DFT results

| Formula | Space group | Case | Method | Volume [Å³ per atom] |
|---|---|---|---|---|
| ordered PbSe₀.₆Te₀.₄ | #12 | -0.8% biaxial strain in the (0001) plane | GFN1-xTB (tight binding) | 27.4 |